Calculated properties

PtGeSe [Pca21, orthorhombic], calculated at 300 K by r2SCAN => frequency at 50% cumulative lattice thermal conductivity 58 cm^-1, frequency at 90% cumulative lattice thermal conductivity 106 cm^-1
Cd2SnSiP4 [I-4, tetragonal], calculated at 600 K by r2SCAN => frequency at 50% cumulative lattice thermal conductivity 34 cm^-1, frequency at 90% cumulative lattice thermal conductivity 65 cm^-1
lithium europium tetraphosphate (LiEuP4O12) [C2/c, monoclinic], calculated at 600 K by r2SCAN => frequency at 50% cumulative lattice thermal conductivity 52 cm^-1, frequency at 90% cumulative lattice thermal conductivity 511 cm^-1
HZO (HfZrO4) [P21/c, monoclinic], calculated at 600 K by r2SCAN => frequency at 50% cumulative lattice thermal conductivity 77 cm^-1, frequency at 90% cumulative lattice thermal conductivity 264 cm^-1